Computed values

Within DD-RSH-CAM, a Ga substitutional on Ta (Ga_Ta) in orthorhombic tantalum(V) nitride (8f site, 6-fold N coordination, ⟨d⟩ = 2.09 Å) (remark: this charge state isn't settled) is found to have a d_min(Ga–N), q = +2 of 1.95 angstrom, an off-center displacement of Ga (charge state +2) of 0.27 angstrom, a d_min(Ga–N), q = +1 of 1.94 angstrom, an off-center displacement of Ga (charge state +1) of 0.27 angstrom, a d_min(Ga–N), q = -2 of 1.92 angstrom and an off-center displacement of Ga (charge state -2) of 0.10 angstrom.